## zinc-blende ZnS(110) with 1 ML of H2S (one per surface Zn), one-third dissociated into SH and H, band of the rock of SH2 bonded to Zn (mixed with the wag of SH2 bonded to Zn; the higher in wavenumber of 2 such; one mode per cell) at the reacting site after the step S-H* + MoO2Cl2 → S-MoO2Cl* + HCl, supercell cross-section 1.2 nm²
r2SCAN+rVV10 results
remark: not checked against measurements; the product may have lower forms
absolute IR intensity A per cell (E-field perpendicular to the surface): 0.1 km/mol

## regular Si-O bond near the interface of SiO2 on relaxed Si0.25Ge0.75(001), 0.4 Å into the Si0.25Ge0.75 from interface 1, total charge 0, reaction: Si-O + H2 → Si-H + H-O
RPBE + transition-state theory with a kT/h prefactor results
remark: one path at one site in one model; the products have a lower arrangement; not checked against measurements
zero-point-corrected log10 of the reverse reaction rate in s⁻¹ at 125 °C: 5.6
zero-point-corrected log10 of the reverse reaction rate in s⁻¹ at 400 °C: 8.8